| Compound | Symmetry | Method | Frequency of the lowest Γ-point optical mode (negative values denote imaginary frequencies) [cm^-1] |
|---|---|---|---|
| SnPb3O6 | R3 | optPBE-vdW | 81.56 |
| TaPtNi2 | P4/mmm | HSE06 | 101.7 |